## corundum (Al2O3), (Zn(Al) + Zr(Al)) complex, charge +1, spin 1/2, about C1 symmetry, nucleus: Al with 6 O at 1.85 to 2.02 Å, 2.02 Å from the atom with the most spin
r2SCAN on HSE06 geometries results
²⁷Al C_Q: 3.51 MHz
Voronoi spin population of the atom: -0.004 electrons

## wurtzite AlN, Hf(Al) defect, charge 0, spin 1/2, about Cs symmetry, nucleus: Al with 4 N at 1.90 to 1.92 Å, 2.98 Å from the atom with the most spin, mean of 2 alike
hybrid DFT (HSE06) results
²⁷Al C_Q: -1.78 MHz
quadrupole asymmetry parameter: 0.68
Voronoi spin population of the atom: 0.121 electrons
local s-channel spin population (PAW-sphere projection): 0.001 electrons
PAW-sphere p spin population of the atom: 0.014 electrons
integrated d spin density inside the atomic PAW sphere: 0.013 electrons